DFT results

hexagonal YbGa2 [No. 194] | r2SCAN | occupation n_5d per Yb atom: 1.9 | EF-referenced center of mass of the occupied Yb 5d partial DOS: -3.82 eV | occupation n_4f per Yb atom: 13.7 | EF-referenced center of mass of the occupied Yb 4f partial DOS: -0.33 eV | occupation n_4s per Ga atom: 0.9 | EF-referenced center of mass of the occupied Ga 4s partial DOS: -7.01 eV
half-Heusler TbNiSb [F-43m] | r2SCAN | occupation n_5p per Sb atom: 3.7 | occupied Sb 5p band centre relative to the VBM: -3.16 eV
tetragonal Ba2Pt4AuGe3 [No. 115] | r2SCAN | occupation n_5p per Ba atom: 6.0 | EF-referenced center of mass of the occupied Ba 5p partial DOS: -13.18 eV | occupation n_5d per Pt atom: 9.1 | EF-referenced center of mass of the occupied Pt 5d partial DOS: -3.27 eV | occupation n_5d per Au atom: 9.7 | EF-referenced center of mass of the occupied Au 5d partial DOS: -4.33 eV
tetragonal CrMn2Pd9 [No. 123] | r2SCAN | occupation n_3d per Cr atom: 4.8 | EF-referenced center of mass of the occupied Cr 3d partial DOS: -1.87 eV | occupation n_3d per Mn atom: 5.4 | EF-referenced center of mass of the occupied Mn 3d partial DOS: -3.14 eV | occupation n_4d per Pd atom: 9.4 | EF-referenced center of mass of the occupied Pd 4d partial DOS: -2.73 eV
rhombohedral Rb3NaCe3Se8 [No. 166] | r²SCAN+rVV10 | occupation n_4p per Rb atom: 6.0 | occupied Rb 4p band centre relative to the VBM: -10.58 eV | occupation n_5d per Ce atom: 2.1 | occupation n_4f per Ce atom: 1.0 | occupied Ce 4f band centre relative to the VBM: -0.77 eV | occupation n_4p per Se atom: 4.7
triclinic C26H28CoF2N4O10 [No. 2] | r²SCAN+rVV10 | occupation n_2p per C atom: 2.6 | occupied C 2p band centre relative to the VBM: -5.78 eV | occupation n_2p per O atom: 4.8 | occupied O 2p band centre relative to the VBM: -4.56 eV | occupation n_2p per F atom: 5.3 | occupied F 2p band centre relative to the VBM: -6.70 eV
hexagonal CeAuSn [No. 194] | r2SCAN | occupation n_5d per Ce atom: 2.0 | EF-referenced center of mass of the occupied Ce 5d partial DOS: -2.67 eV | occupation n_4f per Ce atom: 1.2 | EF-referenced center of mass of the occupied Ce 4f partial DOS: -0.53 eV | occupation n_5d per Au atom: 9.6 | EF-referenced center of mass of the occupied Au 5d partial DOS: -5.10 eV
tetragonal La4Bi2Te [No. 122] | r²SCAN+rVV10 | occupation n_5d per La atom: 2.2 | EF-referenced center of mass of the occupied La 5d partial DOS: -1.97 eV | occupation n_4f per La atom: 0.1 | EF-referenced center of mass of the occupied La 4f partial DOS: -1.62 eV | occupation n_6s per Bi atom: 1.5 | EF-referenced center of mass of the occupied Bi 6s partial DOS: -10.89 eV
orthorhombic Cu2C2N3H2Cl2 [No. 74] | r2SCAN | occupation n_3d per Cu atom: 9.5 | EF-referenced center of mass of the occupied Cu 3d partial DOS: -2.02 eV | occupation n_2p per C atom: 2.5 | EF-referenced center of mass of the occupied C 2p partial DOS: -6.75 eV | occupation n_2p per N atom: 3.6 | EF-referenced center of mass of the occupied N 2p partial DOS: -6.24 eV
tetragonal NbPd12In3 [No. 123] | r2SCAN | occupation n_5p per In atom: 1.9 | EF-referenced center of mass of the occupied In 5p partial DOS: -3.64 eV
tetragonal TmCo4B4 [No. 137] | r2SCAN | occupation n_5d per Tm atom: 2.2 | EF-referenced center of mass of the occupied Tm 5d partial DOS: -3.94 eV | occupation n_3d per Co atom: 7.8 | EF-referenced center of mass of the occupied Co 3d partial DOS: -2.49 eV | occupation n_2p per B atom: 2.6 | EF-referenced center of mass of the occupied B 2p partial DOS: -4.67 eV
C6H12Cl2MnN4O2 [P21/c] | r²SCAN+rVV10 | occupation n_2p per N atom: 3.6 | occupied N 2p band centre relative to the VBM: -6.47 eV | occupation n_1s per H atom: 0.5 | occupied H 1s band centre relative to the VBM: -8.35 eV | occupation n_3p per Cl atom: 5.7 | occupied Cl 3p band centre relative to the VBM: -3.17 eV
hexagonal KZnAs [No. 194] | r²SCAN+rVV10 | occupation n_4p per As atom: 4.7 | occupied As 4p band centre relative to the VBM: -2.08 eV
monoclinic CsH2Br3 [No. 15] | r²SCAN+rVV10 | occupation n_5p per Cs atom: 6.0 | occupied Cs 5p band centre relative to the VBM: -6.60 eV | occupation n_1s per H atom: 0.6 | occupied H 1s band centre relative to the VBM: -4.70 eV | occupation n_4p per Br atom: 5.4 | occupied Br 4p band centre relative to the VBM: -1.28 eV
monoclinic Ba6Sn7S20 [No. 15] | r²SCAN+rVV10 | occupation n_5p per Ba atom: 6.0 | occupied Ba 5p band centre relative to the VBM: -11.76 eV | occupation n_5s per Sn atom: 1.2 | occupied Sn 5s band centre relative to the VBM: -7.98 eV | occupation n_5p per Sn atom: 2.0 | occupation n_3p per S atom: 4.9
monoclinic Hf2Au6Zn [No. 12] | r2SCAN | occupation n_5d per Hf atom: 3.2 | EF-referenced center of mass of the occupied Hf 5d partial DOS: -3.20 eV | occupation n_5d per Au atom: 9.6 | EF-referenced center of mass of the occupied Au 5d partial DOS: -5.16 eV | occupation n_3d per Zn atom: 10 | EF-referenced center of mass of the occupied Zn 3d partial DOS: -7.59 eV